DFT results

When CdCN2 (I-42d) is calculated with PET-OMat-S (machine-learned potential), the shear modulus (Hill average) is 7.90 GPa, the Young's modulus (Hill average) is 22.44 GPa, the elastic constant C11 is 44.36 GPa, the elastic constant C12 is 37.57 GPa, the elastic constant C13 is 55.62 GPa and the elastic constant C33 is 125.8 GPa. When Mn2Fe2PdNi (P2/m) is calculated with MACE-MPA-0 (machine-learned potential), the shear modulus (Hill average) is 69.40 GPa, the Young's modulus (Hill average) is 169.2 GPa, the Poisson's ratio (Hill average) is 0.219, the longitudinal speed of sound in a polycrystal is 4.738 km/s, the transverse speed of sound in a polycrystal is 2.843 km/s and the elastic Debye temperature is 403.9 K.